Li2SiO3 (Cmc21), Cd substituting for Li, 1 in 12 by r2SCAN meta-GGA => lattice constant a 9.509 Å, lattice constant b 5.486 Å, lattice constant c 4.740 Å, mean distance from the doped site to its 4 nearest neighbours 2.355 Å, change in volume per atom 5.669 %
tin(IV) sulfide (I-42d, no. 122) by DFT-LDA => lattice constant a 5.358 Å, lattice constant c 10.43 Å, density 4.055 g/cm³, mean distance to the nearest neighbour 2.396 Å, shortest distance between two atoms 2.396 Å [experiment: SnS2 (α): density = 4.5 g/cm³]
titanium tin sulfide (TiSnS4) (Imma, no. 74) by DFT (PBEsol) => lattice constant a 6.855 Å, lattice constant b 7.295 Å, lattice constant c 10.15 Å, density 3.858 g/cm³, mean distance to the nearest neighbour 2.455 Å, shortest distance between two atoms 2.419 Å
HfZrSi2O8 (I-4, no. 82), B-for-Si substitution (B_Si) (site 1 of 2), substituted fraction x = 1/4 by DFT (PBE) => lattice constant a 4.707 Å, lattice constant c 10.56 Å, mean distance from the doped site to its 4 nearest neighbours 1.524 Å, change in volume per atom -2.264 %
C15 ZrW2 by DFT (PBEsol) => lattice constant a 7.583 Å [experiment: a = 7.6 Å (MgCu2 type)]
Hf4CN3 (Pm-3m, no. 221) by r2SCAN meta-GGA => lattice constant a 4.541 Å
protactinium sulfide (PaS2) (Fm-3m, no. 225) by DFT (PBEsol) => lattice constant a 6.403 Å, density 7.468 g/cm³, mean distance to the nearest neighbour 2.773 Å, mean distance from S to its 4 nearest neighbours 2.773 Å
ordered InP0.25As0.75 (P-4m2, no. 115), Ga-for-In substitution (Ga_In) (next to 2 As and 2 P), substituted fraction x = 1/16 by DFT (PBEsol) => lattice constant a 4.254 Å, lattice constant c 12.00 Å, mean distance from the doped site to its 4 nearest neighbours 2.450 Å, change in volume per atom -1.378 %
4H-zinc(II) sulfide, Ga-for-Zn substitution (Ga_Zn) (site 2 of 2), dopant: Ga, 6.25% by DFT (PBE) => lattice constant a 3.865 Å, lattice constant c 12.64 Å, mean distance from the doped site to its 4 nearest neighbours 2.457 Å, change in volume per atom 1.533 %
ordered Ge0.1Si0.9 (Cm, no. 8) by r2SCAN meta-GGA => lattice constant a 12.81 Å, lattice constant b 3.865 Å, lattice constant c 9.462 Å
CdMg3SeTe3 (Pmm2) by DFT (PBEsol) => lattice constant a 4.489 Å, lattice constant b 8.997 Å, lattice constant c 6.302 Å
NaAgCl2 (Pmmn) by DFT (PBEsol) => lattice constant a 3.955 Å, lattice constant b 5.516 Å, lattice constant c 7.707 Å, density 3.985 g/cm³, mean distance to the nearest neighbour 2.731 Å, mean distance from Na to its 6 nearest neighbours 2.786 Å
TaIrCo2 intermetallic (P4/mmm, no. 123), Ti-for-Ta substitution (Ti_Ta), dopant: Ti, 12.5% by DFT (PBEsol) => lattice constant a 3.708 Å, lattice constant c 3.661 Å, mean distance from the doped site to its 12 nearest neighbours 2.598 Å, change in volume per atom -0.572 %
PtAgCu3 intermetallic (R3m, no. 160) by DFT (PBE) => lattice constant a 2.735 Å, lattice constant c 32.52 Å, density 11.68 g/cm³, mean distance to the nearest neighbour 2.602 Å, shortest distance between two atoms 2.535 Å
HfSiO4 (Cmmm) by r2SCAN meta-GGA => lattice constant a 6.309 Å, lattice constant b 6.500 Å, lattice constant c 2.949 Å, density 7.431 g/cm³, mean distance to the nearest neighbour 1.843 Å, shortest distance between two atoms 1.758 Å [experiment: HfSiO4 (tetragonal, I41/amd): density = 7 g/cm³ (298 K)]
NaCl-type scandium phosphide, Zr-for-Sc substitution (Zr_Sc), dopant: Zr, 12.5% by DFT (PBEsol) => lattice constant a 5.248 Å, mean distance from the doped site to its 6 nearest neighbours 2.626 Å, change in volume per atom -0.314 %